First-principles data

Crystal & Space group & System & Functional & Remark & Result \\
\hline
Ru2Al3 & I4/mmm & free-standing 0.77 nm diameter [110] nanowire, 15 atoms per repeat, as Al9Ru6, 300 K, current along the wire & PBEsol on rescaled r2SCAN geometries & not checked against measurements & Sharvin conductance 4.93 G₀; ballistic conductance per unit cross-sectional area 0.822 ×10¹⁵ S/m²; ballistic conductance per unit area relative to bulk 1.59; electrical conductivity normalized to the bulk value for the same constant relaxation time 1.56 \\
gas-phase dissociation Mo(CO)5(NMe3)⁺ → Mo(CO)4(NMe3) + CO⁺ & - & - & ωB97M-V//ωB97X-D3(BJ) & not checked against measurements; far from the other functionals & reaction energy for dissociation at 0 K 8.60 eV \\
clean NiAl(110) & - & ordered monolayer of the amine C8H19N (R-NH2 → RNH2*, R = octyl), 2-molecule cell, 3.46 molecules/nm² & optB88-vdW on rev-vdW-DF2 geometries & this kind of calculation missed its lab check; such changes were mostly too negative; noisy by about 0.05 eV & work function change upon coating -2.51 eV \\
gas-phase dissociative electron attachment e⁻ + LaH(NEtMe)2 → La(NEtMe)2⁻ + H & - & - & r2SCAN-D4//ωB97X-D3(BJ) & not checked against measurements & thermodynamic energy threshold E_thr at 0 K 2.39 eV \\
baddeleyite-type HfO2 & - & scandium–tantalum complex (ScHf–TaHf), minimum-energy configuration at every charge state & HSE06 & not checked against measurements & relaxation volume (charge state +1, electron reservoir at the VBM) -3.3 Å^3; relaxation volume in charge state +1 with the Fermi level at the conduction band minimum -3.2 Å^3 \\
In solute at the (11-21)[1-100] symmetrical tilt grain boundary in hcp Ru & - & solute concentration at the boundary of 1 atom/0.84 nm² & PBEsol & only its sign in r2SCAN was checked against measurements & solute-induced change in the work of separation per solute atom in the Rice-Wang model, lowest-energy site on either fracture surface (negative = embrittling) -2.58 eV \\
zirconium oxide (ZrO2) & P4_2/nmc, no. 137 & tetragonal phase, pulled along [110] with every other stress component zero & r²SCAN & past the first instability in r2SCAN & Cauchy stress at 20% tensile strain 63.7 GPa; Cauchy stress at 22.5% tensile strain 69.3 GPa; Cauchy stress at 25% tensile strain 74.1 GPa; Cauchy stress at 27.5% tensile strain 78.7 GPa; Cauchy stress at 30% tensile strain 82.6 GPa; Cauchy stress at 32.5% tensile strain 86.1 GPa \\
amorphous In-Ga oxide (In:Ga = 1:5) & - & Ga atom (bonded to 4 O; 3.41 Å from the defect) (the higher in coupling of 2 such) at an O vacancy with two H 4.0 and 5.8 Å away (charge +2; as one H on metal and a hydroxyl; the missing O was bonded to 3 Ga; the metals nearest to the vacant site are Ga at 2.1 Å, Ga at 2.2 Å, Ga at 2.6 Å, Ga at 2.8 Å and Ga at 3.0 Å) & LAK on r2SCAN geometries & such values missed their lab check; a learned potential made the glass; includes a lasting rearrangement of the glass & nuclear quadrupole coupling constant C_Q of ⁷¹Ga -14.8 MHz \\
H/Ge(111) surface, H-covered everywhere but the reaction site & - & reaction Cl* + H* → HCl(g) (recombinative desorption) at two neighbouring top atoms (Ge-Cl and Sn-H), in-plane supercell area 1.25 nm² & HSE06-D3(BJ)//r2SCAN+rVV10 & r2SCAN+rVV10 missed its lab check on barriers; no saddle was found & ΔE‡ 2.01 eV \\
non-crystalline In-Zn oxide of metal composition In:Zn = 5:1 & - & In atom (bonded to 5 O; to 6 O without the defect; 2.65 Å from the defect) at an O vacancy (charge 0; the missing O was bonded to 3 In; nearest metals In at 1.5 Å, In at 1.9 Å, In at 2.7 Å, In at 2.8 Å and Zn at 2.9 Å) & LAK on r2SCAN geometries & such values missed their lab check, which had only other elements; a learned potential made the glass; the sign means little, as η is near 1 & QCC C_Q for In-115 247 MHz \\
a-SiO2 (4.1 Si-CH3/nm²) & - & C atom (in a molecule with no bond to the surface; bonded to 2 H and 2 C; one of 2 alike) of intact adsorbed BuPO3H2, adsorbed at an areal density of 0.69/nm² & PBEsol ΔSCF on r2SCAN+rVV10 geometries & not checked against measurements; one small patch, and a learned potential made the glass & core-level C 1s binding-energy shift (relative to C bonded to 2 H and 2 C in gaseous BuPO3H2, a mean over 2 such atoms) -0.98 eV \\
polar orthorhombic (Pca21) HfO2 with Y on 12.5% of the cation sites and Mo on 6.25% of the cation sites & - & 0 GPa, one Hf26Y4Mo2O64 quasirandom supercell, spatially uniform +P to −P switching, tetragonal pathway & PBEsol & not checked against measurements & energy of the switched state relative to the initial state, with the dopant sites unchanged 1.0 meV per formula unit; P_sp (half the switching charge along c) 49.1 μC/cm² \\
nickel silicide (Ni2Si) & Pnma, no. 62 & substitutional platinum impurity at the silicon site (PtSi), rich limits from the elemental reference phases or the onset of spontaneous vacancy formation, neglecting secondary compound phases & r²SCAN & not checked against measurements & defect formation energy of dissolved Pt, Ni-rich chemical potentials, bulk Pt reference 0.33 eV; defect formation energy of dissolved Pt, Si-rich chemical potentials, bulk Pt reference 1.91 eV \\
amorphous Al2O3 sandwiched between TaN(001) electrodes & - & model's 2 Ta atoms bonded to five N and one Ta in the electrode in a stack & PBEsol on r2SCAN geometries & atoms' shifts narrowly missed their lab check; one small model of the interface; the stack has a lower, rebuilt form & mean initial-state Ta 4f BE shift vs. the mean BE inside the electrode -0.51 eV; minimum Ta 4f initial-state CLS with respect to the average line position in the electrode interior -0.79 eV; highest Ta 4f binding energy shift without final-state screening, with zero at the mean line in the electrode interior -0.22 eV \\
Si(100)-(2×1) surface made up of H–Si–Si–NH2 dimers with all NH2 groups on one side of the row & - & band of the C-C stretch of CH3 bonded to C (mixed with the N-C stretch of CH2 bonded to C and N; the lower in wavenumber of 2 such; 2 modes per cell) at the reacting site after the step N-H* + Hf(NEtMe)4 → N-Hf(NEtMe)3* + HNEtMe, 1.2 nm² per periodic cell & PBEsol & not checked against measurements; the product may have lower forms; rough, from few k-points & I_IR per cell (in-plane, x + y) 99 km/mol \\
a-In–Ga–Zn–O with cation ratio In:Ga:Zn = 2:1:1 & - & O atom (bonded to 2 In and 1 Ga; 2.76 Å from the defect) at an O vacancy (charge +2; the missing O was bonded to 2 Ga and 1 Zn; nearest metals Ga at 1.8 Å, Zn at 1.9 Å, Ga at 2.7 Å, Ga at 2.7 Å and Ga at 3.4 Å) & LAK on r2SCAN geometries & such values missed their lab check; a learned potential made the glass & nuclear quadrupole coupling constant C_Q of ¹⁷O 5.38 MHz \\
clean Co(0001) & - & surface Co atom (bonded to 9 Co, and to Al of the adsorbate; 0.2 Å above the adsorbate-free surface's top heavy atom; one of 2 alike) beside the adsorbed product of the step AlHMe2 → AlMe2* + H*, adsorbed at an areal density of 1.19/nm² & r2SCAN on r2SCAN+rVV10 geometries & the product may have lower forms & ground-state q_Bader(Co) -0.01 e; Bader charge on core-ionised Co, counting the hole's positive charge -0.07 e; ground-state spin moment on the cobalt atom 1.79 μB; Co local magnetic moment (spin part, with core hole) 0.48 μB \\
alpha-Al2O3 & R-3c & Zn on Al's site next to interstitial H, net spin 2 μB at charge +2 and 1 μB at charge +1 & HSE06 & it has rearranged away from the named sites & E(+2/+1) - E_VBM 0.39 eV; E_CBM - E(+2/+1) 7.72 eV \\
amorphous HfO2/amorphous In3GaZn2O8 heterostructure & - & Hf atom (bonded to 5 O at 1.99 to 2.18 Å and 1 Zn at 3.06 Å; 2.0 Å from the defect's centre; at the interface) at an O vacancy (charge 0; 0.1 Å into the amorphous HfO2 from the interface) in a stack & HSE06 ΔSCF & atoms' shifts narrowly missed their lab check; one small model of the interface; the frozen core made Hf's shifts 21% too large in test molecules & XPS binding-energy shift of Hf 4f from the same atom's defect-free value -0.27 eV \\
intermetallic RuAl & Pm-3m, no. 221 & vacancy-assisted tungsten migration, begun from W on an Ru site and an Ru vacancy, lowest pair configuration with W relocated to an Al site & r²SCAN & - & QTAIM charge of W in the ground-state configuration 0.51 e; magnetic moment of W in the lowest-energy state 0 μB; ground-state relaxation volume 3.4 Å^3; minimum W-Ru distance in the ground state 2.49 Å; minimum W-Al distance in the ground state 2.73 Å \\
non-crystalline In-Zn oxide of metal composition In:Zn = 1:1 & - & O atom (bonded to 3 In and 1 Zn at 1.99 to 2.24 Å), no defects, quench #5 & r2SCAN with semicore states & such values missed their lab check; a learned potential made the glass & nuclear quadrupole coupling constant C_Q of ¹⁷O 3.88 MHz \\
otherwise H-terminated diamond(111) & - & reaction CH3* + H* → CH4(g) (recombinative desorption) at two neighbouring top atoms (C-CH3 and C-H), A_cell = 0.88 nm² & HSE06-D3(BJ)//r2SCAN+rVV10 & not checked against measurements; a structure isn't fully relaxed & reaction energy with the products still adsorbed 3.22 eV; gaseous product desorption energy 0.15 eV \\
non-crystalline In-Zn oxide of metal composition In:Zn = 2:1 & - & Zn atom (bonded to 4 O; 3.72 Å from the defect) at interstitial H (charge -1; as H on metal; nearest metals Zn at 2.0 Å, In at 2.0 Å, Zn at 2.0 Å, Zn at 2.3 Å and Zn at 3.1 Å) & r²SCAN & such values missed their lab check; a learned potential made the glass; it may ionize in a larger cell; usually not the lowest form at this charge & QCC C_Q for Zn-67 20.8 MHz; η_Q 0.77 \\
non-crystalline Ga-Zn oxide of metal composition Ga:Zn = 5:1 & - & O atom (neighbours Ga at 1.87 Å (which has 4 O), Ga at 1.89 Å (5 O), Ga at 2.07 Å (5 O); 4.46 Å from the defect) at an O vacancy holding one H (charge 0; as H on metal; the missing O was bonded to 3 Ga; nearest metals Ga at 1.5 Å, Ga at 2.9 Å, Ga at 3.1 Å, Ga at 3.2 Å and Ga at 3.3 Å) & HSE06 on r2SCAN geometries & a learned potential made the glass; this form is never the stable one in HSE06 & s-orbital spin population in the atom's PAW sphere 0.009 electrons; α minus β p-electron population in the atom's PAW sphere 0.065 electrons \\
CH2 on Te's site in free-standing monolayer 2H-MoTe2 & - & - & HSE06 & not checked against measurements & formation energy when neutral (from graphite, H2 gas and solid Te) 1.64 eV \\
centrosymmetric orthorhombic (Pbcn) HfO2 with Al dopants on 6.25% and Mo dopants on 3.12% of the metal sites & - & zero pressure, one Hf29Al2MoO64 SQS & LDA & not checked against measurements & shortest lattice parameter of the pseudocubic cell 4.854 Å; median of the three pseudocubic lattice parameters 5.104 Å; longest edge of the pseudocubic cell 5.589 Å \\
amorphous In-Ga oxide (In:Ga = 1:2) & - & O atom (bonded to 2 In and 2 Ga at 1.87 to 2.33 Å), defect-free, quenched sample 4 & LAK on r2SCAN geometries & such values missed their lab check; a learned potential made the glass & nuclear quadrupole coupling constant C_Q of ¹⁷O -1.66 MHz \\
gaseous HfCl4(AsH3) & - & name: (arsine)tetrachlorohafnium & binary-encounter-Bethe (BEB) theory on G0W0 levels//ωB97X-D3(BJ) & not checked against measurements & electron-impact TICS at 12 eV 0.311 Å²; electron-impact TICS at 15 eV 3.39 Å²; electron-impact TICS at 20 eV 9.38 Å²; electron-impact TICS at 30 eV 16.9 Å²; electron-impact TICS at 50 eV 22.2 Å²; electron-impact TICS at 70 eV 22.9 Å² \\
an extra Ir atom in amorphous Al2SiO5 & - & charge +2, Fermi level at mid-gap, mean over cells' lowest sites & PBEsol on r2SCAN geometries & not checked against measurements; a learned potential made the glass & solution energy with bulk iridium as the reference state 5.40 eV; solution energy relative to a free Ir atom -2.98 eV \\
B diffusion in bulk Ir & - & - & RPBE & the same calculation in r2SCAN missed its lab check & relative stability of substitutional B (energy above the lowest-energy B state there) 0.68 eV; energy of the B interstitial relative to the lowest-energy B configuration there 0.00 eV \\
H loss from SiH4* to give SiH3* and H* on the Si-terminated (112) facet of tetragonal-phase WSi2 already carrying 6.4 Br adatoms per nm² & - & slab cell with a surface area of 1.24 nm² & harmonic transition-state theory on r2SCAN+rVV10//rev-vdW-DF2 & the same calculation in rev-vdW-DF2 missed its lab check on clean surfaces' barriers; the layer has a lower arrangement that the search missed; the surface itself rearranges & log10 of the unblocked reaction probability per gas-surface encounter at 300 °C (no blocking by the layer) -8.8 \\
[La(NO3)(H2O)7]²⁺(aq) ⇌ [La(NO3)(OH)(H2O)6]⁺(aq) + H⁺(aq) & - & ligand, in any protonation state: nitrate & PBE0-D3(BJ)/SMD//B3LYP-D4 with no outer waters and a literature proton hydration energy & the same calculation in ωB97M-V/SMD missed its lab check; the method's mean absolute error on like measurements is 4.1 log units & ionisation constant pKa at 25 °C 12.9 \\